Computed values

F6 Rh1 Zn1 (R-3, rhombohedral)
functional: GGA-PBEsol
remark: without LO-TO splitting
highest phonon wavenumber at q = 0 (without LO–TO splitting): 598 cm-1

As3 Nb3 P1 Sb2 Ta3 (C2, monoclinic), P = 2 GPa
functional: PET-MAD-S 1.6 (machine-learned potential)
remark: without LO-TO splitting
highest phonon wavenumber at q = 0 (without LO–TO splitting): 351 cm-1